According to DFT (r2SCAN), a Ga atom (bonded to 4 O; 3.56 Å from the defect) at an O vacancy holding one H (charge +1; as H on metal; the missing O was bonded to 2 Ga and 1 Zn; nearest metals Ga at 1.8 Å, Ga at 1.9 Å, Zn at 2.6 Å, Zn at 3.0 Å and Zn at 3.2 Å) in amorphous InGaZnO4 of low density (5.24 g/cm³) (remark: not checked against measurements; a learned potential made the glass; without the cell's charged background, about 0.2 eV higher per unit of positive charge; with the core hole its sign may differ) has an initial-state ΔBE(Ga 1s) vs. the Ga mean in the defect-free film of 0.41 eV and an initial-state contribution to the Ga 1s binding energy shift, referenced to the same atom with no defect present of 0.02 eV.